{"compound": "MgYAu2Hg2", "space_group": "P-3m1", "method": "r²SCAN+D3(BJ)-ATM+SOC", "N(E) within ~0.2 eV of E_F [states/eV per atom]": 0.412}